Simulation summary

At the rev-vdW-DF2//r2SCAN+rVV10 level, the reaction O-GaEt2* + N2H4 → O-GaEt(NHNH2)* + C2H6 (co-reactant's ligand exchange; following O-H* + GaEt3 → O-GaEt2* + C2H6; the grafted Ga is bonded to one O and one OH of the surface) on α-cristobalite SiO2(101) with 4.9 single silanols per nm² (1.63 nm² cell) (remark: r2SCAN+rVV10 missed its lab check on barriers) shows an activation energy from the adsorbed state of 1.13 eV, a transition-state energy relative to the separated reactants of 0.05 eV and a reverse barrier from the adsorbed products of 0.94 eV. According to r2SCAN+rVV10//rev-vdW-DF2, AlHF2 adsorbed on the Al/Ru-terminated RuAl(110) surface (remark: the same calculation in rev-vdW-DF2 missed its lab check on binding energies; the slab's lower magnetic state isn't used) has an adsorption Gibbs free energy ΔG_ads(T, p) at T = 200 °C and p = 10 Pa, harmonic approximation of -1.80 eV, an adsorption Gibbs free energy ΔG_ads(T, p) at T = 300 °C and p = 10 Pa, harmonic approximation of -1.55 eV and an adsorption Gibbs free energy ΔG_ads(T, p) at T = 400 °C and p = 10 Pa, harmonic approximation of -1.30 eV. According to PBE0-D3(BJ) on r2SCAN+rVV10 geometries, the reaction Ge-O + HBr → Ge-Br + H-O of one molecule with one Ge-O bond in non-crystalline GeO2 (one representative site, d(Ge–O) = 1.76 Å, ∠Ge–O–Ge = 116°, attacked Ge bound to 4 O, leaving O to 2 Ge) (remark: not checked against measurements; a learned potential made the glass) has a reactant complex energy with respect to the isolated molecule and the empty glass of -0.01 eV. At the DFT (r2SCAN) level, Mg_Si–F_i in 4H-silicon carbide (4H polytype, charge +1, C1 but nearly Cs symmetry, local vibrational mode: the 2nd highest of 5, mostly of atoms other than the defect's F and Mg, in a phonon gap) (remark: its lab check passed, but had no case like this; the ground state's spin is unsure) shows a Δω_harm (²⁴Mg → ²⁶Mg at the defect Mg) of -0.9 1/cm. At the DD-PBE0 on HSE06 geometries level, Ga_Al–N_O in α-alumina (charge +2, spin 1/2, about C1 symmetry, nucleus: O with 1 N at 1.44 Å and 3 Al at 1.87 to 2.15 Å, 1.44 Å from the atom with the most spin) shows a ¹⁷O Fermi contact term of -8.06 MHz, an anisotropic ¹⁷O hyperfine coupling constant b (A∥ = a + 2b) of -14.4 MHz, a ¹⁷O CQ of -13.4 MHz and a Voronoi spin population of the atom of 0.061 electrons. According to optB88-vdW//rev-vdW-DF2, Al(N(CH3)3) adsorbed on Al-terminated NiAl(100) (remark: the same calculation in rev-vdW-DF2 missed its lab check) has a formation energy w.r.t. Al(s) + CH4(g) + NH3(g) + H2(g) of 0.76 eV. According to DFT (LDA), cation–anion codoped Pca2₁ ZrO2 (Y on 3.12% of cation sites, Cl on 1.56% of anion sites) (zero pressure, single Zr31YO63Cl SQS realization, uniform (no nucleation or domain walls) switching via Pbcm with through-plane O displacement past the cations) (remark: not checked against measurements) has an energy barrier for polarization reversal of 125.6 meV per formula unit, an energy of the switched state relative to the initial state, with the dopant sites unchanged of 4.6 meV per formula unit and a half of the polarisation reversal 2P_s along the c-axis of 64.1 μC cm⁻². At the hybrid DFT (HSE06) level, Ir_Ga in hexagonal gallium nitride (charge +1, spin 1/2, about Cs symmetry, nucleus: Ga with 4 N at 1.93 to 1.99 Å, 3.13 Å from the atom with the most spin, mean of 2 alike) (remark: the isotropic part lacks core polarization) shows a smallest-magnitude principal value of the ⁶⁹Ga hyperfine tensor of -11.7 MHz, a gallium-69 hyperfine parameter along the principal axis of second-strongest coupling of -13.9 MHz and a ⁶⁹Ga A-tensor eigenvalue of largest magnitude of -15.0 MHz. According to LAK on r2SCAN geometries, an O atom (bonded to 2 In and 1 Ga; 2.53 Å from the defect) at interstitial H (charge -1; as H on metal; nearest metals In at 1.8 Å, In at 1.8 Å, Ga at 3.0 Å, Ga at 3.1 Å and In at 3.3 Å) in amorphous In-Ga-O with In:Ga = 2:1 (remark: such values missed their lab check; a learned potential made the glass; usually not the lowest form at this charge) has a NQCC C_Q for ¹⁷O of 4.63 MHz. According to DFT (r2SCAN), an In atom (neighbours O at 2.05, 2.05, 2.12, 2.16 and 2.31 Å; nearest metal Zn at 2.89 Å; 2.26 Å from the defect) at an O vacancy (charge +2; the missing O was bonded to 3 In and 1 Zn; nearest metals In at 2.3 Å, Zn at 2.4 Å, In at 2.7 Å, In at 2.8 Å and In at 3.0 Å) in amorphous In-Zn-O with In:Zn = 2:1 (remark: not checked against measurements; a learned potential made the glass; includes a lasting rearrangement of the glass; without the cell's charged background, about 0.2 eV higher per unit of positive charge; with the core hole its sign may differ) has an initial-state chemical shift of the In 1s binding energy from its mean in the defect-free film of 0.39 eV and a ΔEB(In 1s, initial state) with respect to the same site in the defect-free cell of 0.66 eV. According to HISS, vanadium at the La position in A-lanthanum oxide (net magnetization 3 μB (q = -1), 4 μB (q = -2), metastable geometry for q = -1) (remark: it has rearranged away from the named sites) has a mass-weighted atomic displacement between the relaxed -1 and -2 charge states of 2.95 amu^½ Å and a largest atomic displacement between the -1 and -2 charge states of 0.27 Å. According to r2SCAN+rVV10//rev-vdW-DF2, SiHCl2 adsorbed on Si-terminated tetragonal MoSi2(112) precovered with 3.6 (Cp) per nm² (1.65 nm² surface supercell) (remark: the same calculation in rev-vdW-DF2 missed its lab check on clean surfaces; the layer rearranges into a higher form than its reference, and a lower one may exist; the search may have missed a lower arrangement of the layer) has a formation energy taking HCl(g), SiH4(g) and H2(g) as reference states of -1.61 eV. At the DFT (r2SCAN) level, an O atom (bonded to 2 In and 2 Zn at 2.01 to 2.18 Å) in amorphous indium gallium zinc oxide with an atomic ratio of In:Ga:Zn = 1:1:2 (defect-free, melt-quenched sample 8) (remark: such values missed their lab check; a learned potential made the glass) shows a NQCC C_Q for ¹⁷O of -4.22 MHz and an electric field gradient asymmetry parameter of 0.65. At the ωB97X-D3(BJ) level, the gas-phase Pt(CH3)2 + HF → PtH(CH3)2F oxidative addition transition state (singlet PES) shows an absolute frequency of the imaginary mode of 969 1/cm and a total Hirshfeld charge of the reactant 1 fragment of 0.26 e. According to ωB97M-V//ωB97X-D3(BJ), the gas-phase ligand exchange Ti(N(CH3)2)3Cp + Al(CH3)3 → Ti(N(CH3)2)2(CH3)Cp + Al(N(CH3)2)(CH3)2 (remark: not checked against measurements) has an enthalpy of activation at 298 K (singlet pathway, from separated reactants) of -8.4 kJ/mol. At the PBEsol on r2SCAN+rVV10 geometries level, a short-circuited Al(110)/ZrO2(001)/Al(110) capacitor with a polar Pca2_1 film (8 cation planes thick, fcc Al strained to fit the film, abrupt single-domain model, polarization counted from cubic fluorite, polarized from bottom to top, with one O moved from the film's outermost layer into the electrode at the bottom interface, one per 80 Å², neutral cell) (remark: the same calculation in r2SCAN+rVV10 missed its lab check; the electrode is strained by up to 6.5%; an electrode reconstructed) shows an energy cost of moving the O atom from the film into the electrode of 0.76 eV.